{"formula": "Ca3Ni2", "sg": "C2/m", "xc": "DFT (r2SCAN)", "net spin moment [μB/atom]": 0.0}
{"formula": "KNi4Sb12", "sg": "Im-3", "xc": "DFT (r2SCAN)", "net spin moment [μB/atom]": 0.0}
{"formula": "hexagonal Sn1 Ti2(11-20) surface", "sg": "P63/mmc, #194", "xc": "DFT (r2SCAN)", "E_surf [J/m2]": 1.5}
{"formula": "tetragonal Fe8 Ir1(100) surface", "sg": "I4/mmm, #139", "xc": "DFT (r2SCAN)", "workfunction [eV]": 3.7}
{"formula": "tetragonal Cr2 Si2 Th1", "sg": "I4/mmm, #139", "xc": "derived from the RPA on the volume (on r²SCAN's orbitals)", "volumetric thorium density ρ_Th (RPA) [g/cm³]": 4.39}
{"formula": "monoclinic Ca1 P2 Pd3(201) surface", "sg": "C2/m, #12", "xc": "DFT (r2SCAN)", "workfunction [eV]": 3.5}
{"formula": "tetragonal As3 Ca1 Ni4", "sg": "P4/mmm, #123", "xc": "DFT (r2SCAN)", "shear elastic modulus [GPa]": 42, "elastic modulus (E) [GPa]": 112.3}
{"formula": "orthorhombic Al1 Dy1 Pt1", "sg": "Pnma, #62", "xc": "DFT (r2SCAN)", "mean atomic volume [A^3/atom]": 19}
{"formula": "monoclinic Ba1 Na1 P1 S4", "sg": "P21/m, #11", "xc": "hybrid DFT (HSE06)", "calculated direct band gap [eV]": 3.43}
{"formula": "NaGeSbTe3", "sg": "P3m1", "xc": "r²SCAN+rVV10", "theoretical density [g/cm³]": 5.61, "energy relative to competing phases [meV/atom]": 24, "cohesive energy [eV/atom]": 2.94, "measured": "Ge0.5Na0.5Sb0.5Te1.5 (alloy, cubic, Fm-3m): density 5.64 g/cm³ (calculated from lattice parameters; quenched, metastable)"}
{"formula": "orthorhombic BaCl2(100) surface", "sg": "Pnma, #62", "xc": "DFT (r2SCAN)", "E_surf [J/m2]": 0.3}
{"formula": "TiMn2Ga5", "sg": "I4/mmm", "case": "(101) surface", "xc": "DFT (r2SCAN)", "E_surf [J/m2]": 1.3}
{"formula": "orthorhombic As4 Ca3 In2", "sg": "Pnnm, #58", "xc": "r²SCAN+rVV10", "theoretical density [g/cm³]": 4.70, "energy relative to competing phases [meV/atom]": -16, "cohesive energy [eV/atom]": 3.73, "measured": "As4 Ca3 In2 (orthorhombic): density 4.69 g/cm³ (calculated from X-ray cell)"}
{"formula": "NaLi2BP2O8", "sg": "P-1", "xc": "diffusion Monte Carlo on cohesion (with LDA's fixed nodes)", "diffusion Monte Carlo cohesive energy [eV/atom]": 5.34}
{"formula": "FePd6Bi", "sg": "P4/mmm", "xc": "DFT (r2SCAN)", "theoretical density [g/cm³]": 11.87, "energy relative to competing phases [meV/atom]": 13, "cohesive energy [eV/atom]": 4.13, "total DOS at the Fermi energy [per eV per atom]": 0.38}
{"formula": "rhombohedral Al1 O6 Sc3", "sg": "R-3, #148", "xc": "DFT (PBEsol)", "incompressibility [GPa]": 189}